Computed values

| Compound | Space group | Functional | Electron-phonon coupling λ with 0.05 holes per atom in r2SCAN | Logarithmic mean energy of the phonons that couple with 0.05 holes per atom in r2SCAN [meV] | Superconducting temperature by anisotropic theory with 0.05 holes per atom in r2SCAN [K] | Superconducting temperature with 0.05 holes per atom in r2SCAN [K] |
|---|---|---|---|---|---|---|
| stannite-type Ag2ZnSnS4 | - | r2SCAN | 0.299 | 12.5 | 0.0 | 0.0 |
| monoclinic Cu2HgSiSe2S2 | C2, #5 | r2SCAN | 0.253 | 12.3 | 0.0 | 0.0 |